r2SCAN + T-matrix and Boltzmann transport predicts that Ni on In's site in bixbyite In2O3 (space group Ia-3) (S6-symmetric In site, charge -1, 2 unpaired electrons, no free-carrier scattering, 1e20 defects/cm³) (remark: this method missed its lab check on dopants that give free carriers; the defect's scattering is probably a little low; leaves out scattering by the defect's spin or reorientation) has a lattice thermal conductivity (T = 300 K, boundary mean free path Λ$_b$ = 20 nm) of 3.67 W m-1 K-1, a lattice thermal conductivity (T = 300 K, boundary mean free path Λ$_b$ = 100 nm) of 6.13 W m-1 K-1 and a lattice thermal conductivity (T = 300 K, boundary mean free path Λ$_b$ = 1000 nm) of 10.4 W m-1 K-1.
HSE06 (partly with r2SCAN force constants) + T-matrix and Boltzmann transport predicts that Mn on C's site in 4H-SiC (4H polytype, quasi-cubic (k) C site, charge +1, 2 unpaired electrons, Mn relaxed off the site, like an interstitial beside a vacancy, no free-carrier scattering, averaged over directions) (remark: the same calculation in r2SCAN missed its lab check on dopants that give free carriers; the defect's scattering is probably a little low; leaves out scattering by the defect's spin or reorientation; from a small supercell, whose images affect the defect strongly) has a lattice contribution to the thermal conductivity at room temperature with 1 × 10¹⁷ defects per cm³ of 467 W m-1 K-1, a phonon thermal conductivity at room temperature and a defect density of 1 × 10¹⁸ cm⁻³ of 437 W m-1 K-1, a phonon contribution to the thermal conductivity at room temperature with 1 × 10¹⁹ defects per cm³ of 322 W m-1 K-1 and a κ$_{ph}$ (T = 300 K, N$_{def}$ = 1 × 10²⁰ cm⁻³) of 162 W m-1 K-1.